Calculated properties

Sr2CaIn2As4 (P-1), neutral In-on-As antisite (next to 1 Ca, 3 In and 3 Sr), 36-atom cell, from the pure elements by hybrid DFT (HSE06) (remark: doubtful: it includes the strain energy of another functional's geometry) => formation energy 2.15 eV